[hybrid DFT (HSE06)] MgFeVO4 in #74: computed band gap = 1.4 eV
[hybrid DFT (HSE06)] Be7Si2O11 in #4: computed band gap = 8.1 eV